Calculations on an O atom (neighbours Ga at 1.84 Å (which has 5 O), Zn at 1.91 Å (4 O), Zn at 1.97 Å (4 O)) in a-InGaZnO (In:Ga:Zn = 1:1:2) (defect-free quenched configuration #3, spectral broadening 1 eV, measured ZnO peak used as the energy calibration standard) with LAK with a full core hole on r2SCAN geometries (remark: such values missed their lab check; a learned potential made the glass) yield an E_onset (O K-edge, σ = 0.25 Mb) of 532.00 eV, an O K-edge absorption centroid position in the 528–548 eV window of 538.69 eV, a X-ray absorption peak energy E_p (O K edge, 1st of 3 peaks) of 533.9 eV, an absorption peak position E_peak at the O K edge (peak 2 of 3) of 537.3 eV and an O K-edge XANES peak position (peak 3 of 3) of 546.2 eV.